DFT results

| formula | functional | remark | result |
|---|---|---|---|
| a-Al<sub>0.76</sub>Hf<sub>0.24</sub>O<sub>1.62</sub> | r2SCAN+rVV10 | a learned potential made the glass | gravimetric density 5.030 g/cm³; modulus of elasticity in tension 157.382 GPa; mean cationic coordination number ⟨CN⟩ 5.009; mean bond length 1.896 Å; ΔE<sub>f</sub> -3.357 eV per atom |
| a-Ge<sub>0.36</sub>As<sub>0.2</sub>Se<sub>0.44</sub> | r2SCAN+rVV10 | a learned potential made the glass | specific mass 4.63 g/cm³ |